First-principles data

At the HISS level, Nb4MnRuIr6 (space group C2/m) (remark: doubtful: it includes the strain energy of another functional's geometry) shows a mixing energy relative to Nb2RuIr3 and Nb2MnIr3 in the Cmmm structure of 4.595 meV per atom.